Compound & Symmetry & Method & Average volume per atom [A^3/atom] \\
\hline
CaPdRuSi2 & #22 & SCAN & 16.6 \\
RuPt2CuAl2 & P-4m2 & optB86b-vdW & 16.7 \\
La2RuP & Amm2 & HSEsol & 23.2 \\
Mg2SeTe & #160 & mBEEF & 29.8 \\